First-principles data

The recoil ejection of Cl from the surface of hydroxylated monoclinic HfO2(001), with 7.6 bridging OH per nm², then modified (added HCl: 0.9 per nm²) (single recoil event of 6.365 eV, outermost Cl knocked outward at 0° to the surface normal, 1 Cl-Hf bond to the substrate, 1.06 nm² supercell at 0 K) was studied in r2SCAN molecular dynamics, where its Cl height change z(8.8 fs) − z(0) equals 0.51 Å, its Cl height change z(17.8 fs) − z(0) equals 1.00 Å, its Cl height change z(28.3 fs) − z(0) equals 1.54 Å, its Cl height change z(38.8 fs) − z(0) equals 2.03 Å and its Cl height change z(50.8 fs) − z(0) equals 2.56 Å.